an Al vacancy with added 2 H near the interface of amorphous Al2O3 on amorphous InGaZnO4, 1.8 Å into the amorphous Al2O3 from interface 1
functional: r2SCAN
remark: one site in one model; includes a wider rearrangement of the stack; not checked against measurements
interstitial-H binding energy (positive if bound) relative to 2 separate H_i 5.2 Å into amorphous Al₂O₃, Fermi energy at the a-InGaZnO₄ gap center: 2.57 eV
EB (bound if positive) relative to 2 separate interstitial H atoms at 5.2 Å in a-Al₂O₃, for EF = E_CBM(a-InGaZnO₄): 2.57 eV